Calculated properties

With r²SCAN+rVV10, we obtain for amorphous As20Ge17Se57Te6 (remark: a learned potential made the glass) a density of 4.382 g/cm3, a Young's modulus E of 15.8 GPa, a mean number of nearest neighbours of 2.54, an average bond distance of 2.424 Å and a formation energy of -0.106 eV/atom.
With r²SCAN+rVV10, we obtain for amorphous aluminum silicon magnesium oxide (Al0.64Si0.26Mg0.1O1.58) (remark: a learned potential made the glass) a density of 2.920 g/cm3, a Young's modulus E of 121 GPa, a mean cationic coordination number ⟨CN⟩ of 4.46, an average bond distance of 1.790 Å and a formation energy of -3.12 eV/atom.
Calculations on amorphous aluminum scandium silicon oxide (Al0.48Sc0.29Si0.23O1.615) with HSE06 (remark: a learned potential made the glass) yield a computed electronic band gap taking tail states into account of 5.69 eV.
Calculations on Fe3TaSi amorphous alloy with r²SCAN (remark: a learned potential made the glass) yield a density of 9.619 g/cm3, a mean number of nearest neighbours of 12.5, an average bond distance of 2.646 Å and a formation energy of -0.0681 eV/atom.
Calculations on a-Te-Sb-S (34 at.% Sb and 8 at.% S, balance Te) with r²SCAN with HSE06's shift (remark: a learned potential made the glass; this method failed a lab check: Tauc gap, between like materials) yield a computed optical band gap Eg from the Tauc plot of 0.758 eV.
With r²SCAN with HSE06's shift, we obtain for amorphous Ge30As27Te43 (remark: a learned potential made the glass; this method failed a lab check: Tauc gap, between like materials) a computed optical band gap Eg from the Tauc plot of 0.650 eV.
With r²SCAN, we obtain for a-SiAlON (31.1 at.% Si, 6.4 at.% Al, 43.7 at.% O and 18.7 at.% N) (remark: a learned potential made the glass) a formation energy of -2.279 eV/atom.
With r²SCAN+rVV10, we obtain for a-In-Mg-O (cation ratio In:Mg = 79:21) (remark: a learned potential made the glass) a density of 6.319 g/cm3, a Young's modulus E of 118 GPa, a mean cationic coordination number ⟨CN⟩ of 5.44, an average bond distance of 2.139 Å and a formation energy of -1.97 eV/atom.
With r²SCAN+rVV10, we obtain for a-Hf-Nb-O (cation ratio Hf:Nb = 90:10) (remark: a learned potential made the glass) a density of 9.154 g/cm3, a Young's modulus E of 146 GPa, a mean cationic coordination number ⟨CN⟩ of 6.49, an average bond distance of 2.101 Å and a formation energy of -3.64 eV/atom.
With r²SCAN, we obtain for a-GeSbSe2 (remark: a learned potential made the glass) a static dielectric constant ε0 of 23.5.
Calculations on a-IGTO (In:Sn:Ga = 58:26:16) with r²SCAN+rVV10 (remark: a learned potential made the glass) yield a density of 6.611 g/cm3, a Young's modulus E of 112 GPa, a mean cationic coordination number ⟨CN⟩ of 5.55, an average bond distance of 2.097 Å and a formation energy of -1.80 eV/atom.
With r²SCAN with HSE06's shift, we obtain for a-Sb-Se-Ge (33 at.% Se and 30 at.% Ge, balance Sb) (remark: a learned potential made the glass; this method failed a lab check: Tauc gap, between like materials) a computed optical band gap Eg from the Tauc plot of 0.347 eV.
Calculations on a-Se-Sb (5 at.% Sb, balance Se) with r²SCAN (remark: a learned potential made the glass) yield a static dielectric constant ε0 of 9.17.
Calculations on amorphous aluminum tin zinc indium oxide (Al0.3Sn0.3Zn0.25In0.15O1.525) with r²SCAN+rVV10 (remark: a learned potential made the glass) yield a density of 5.529 g/cm3, a Young's modulus E of 124 GPa, a mean cationic coordination number ⟨CN⟩ of 5.10, an average bond distance of 1.999 Å and a formation energy of -2.15 eV/atom.
With a learned potential, we obtain for a-S-Ge (23 at.% Ge, balance S) a density of 2.254 g/cm3, an atomic density (N) of 32.80 atoms/nm³ and a mean number of nearest neighbours per atom of 2.47.
With r²SCAN with HSE06's shift, we obtain for amorphous silicon lanthanum boron oxide (Si0.55La0.4B0.05O1.775) (remark: a learned potential made the glass) an index of refraction at 633 nm of 1.749.
Calculations on amorphous hafnium aluminum silicon oxide (Hf0.54Al0.28Si0.18O1.86) with r²SCAN+rVV10 (remark: a learned potential made the glass) yield a density of 6.453 g/cm3, a Young's modulus E of 125 GPa, a mean cationic coordination number ⟨CN⟩ of 5.38, an average bond distance of 1.969 Å and a formation energy of -3.43 eV/atom.
With r²SCAN with HSE06's shift, we obtain for a-Sb-Te-Ge-As (31 at.% Te, 20 at.% Ge and 9 at.% As, balance Sb) (remark: a learned potential made the glass) an index of refraction at 1550 nm of 5.564.
With r²SCAN, we obtain for amorphous As25Ge11Ga5Te59 (remark: a learned potential made the glass) a static dielectric constant ε0 of 22.0.
With r²SCAN, we obtain for Fe-B-Hf-Ni amorphous alloy (23 at.% B, 11 at.% Hf and 11 at.% Ni, balance Fe) (remark: a learned potential made the glass) a density of 8.775 g/cm3, a mean number of nearest neighbours of 12.0, an average bond distance of 2.510 Å and a formation energy of -0.0797 eV/atom.
Calculations on amorphous titanium hafnium lead oxide (Ti0.61Hf0.31Pb0.08O1.92) with r²SCAN with HSE06's shift (remark: a learned potential made the glass) yield a computed optical band gap Eg from the Tauc plot of 3.92 eV and an index of refraction at 633 nm of 2.313.
With r²SCAN, we obtain for amorphous In47Ga30Sn23 oxide (remark: a learned potential made the glass) a static dielectric constant ε0 of 14.2.
With r²SCAN with HSE06's shift, we obtain for amorphous hafnium tantalum oxide (Hf0.55Ta0.45O2.225) (remark: a learned potential made the glass) a computed optical band gap Eg from the Tauc plot of 4.91 eV and an index of refraction at 633 nm of 2.099.
Calculations on amorphous In83Zn17 oxide with r²SCAN (remark: a learned potential made the glass) yield a static dielectric constant ε0 of 15.2.